Simulation summary

ordered La₂YSb₀.₅P₁.₅ (space group Amm2, #38); vdW-DF-cx (remark: doubtful: it includes the strain energy of another functional's geometry); alloy formation enthalpy from the P4/mbm parent compounds La₂YSb₂ and La₂YP₂: 22.45 meV per atom